Within r2SCAN+rVV10, from the optical spectrum, Na₃W₂O₇ (P2₁/c) is found to have an intraband plasma energy ħω_p of 2.94 eV.

Within r²SCAN, Rh₃Bi₂ (R3̄m) is found to have a total magnetic moment per atom of 0.00 μB/atom.

monoclinic Gd₂O₃ (C2/m) was studied in Boltzmann equation in r2SCAN, where its Wigner coherence term as a fraction of the total lattice thermal conductivity at 300 K (r2SCAN, Boltzmann transport) equals 16.80 % and its mean fractional phonon linewidth ⟨Γ/ω⟩ at T = 300 K from r²SCAN equals 5.1 %.

In₃GaS₄ (Pm) (temperature: 300) was studied in r2SCAN+rVV10, where its phonon thermal conductivity κ_ph in the direction where it is highest, from the Boltzmann equation with r2SCAN at 300 K equals 7.28 W m-1 K-1, its average LTC at 300 K excluding isotope scattering, from r2SCAN Boltzmann transport calculations equals 5.39 W m-1 K-1, its fractional four-phonon contribution to the inverse lifetime of heat-carrying phonons at 300 K from Boltzmann transport theory at the r2SCAN level equals 6.0 %, its phonon mean-free-path at a normalised accumulated thermal conductivity of 0.5 at 300 K (Peierls–Boltzmann equation, r²SCAN) equals 88.1 nm, its r2SCAN-BTE κ_l ∥ a at 300 K equals 3.08 W m-1 K-1 and its r2SCAN lattice thermal conductivity κ_L in the b direction at 300 K from the phonon Boltzmann equation equals 7.28 W m-1 K-1.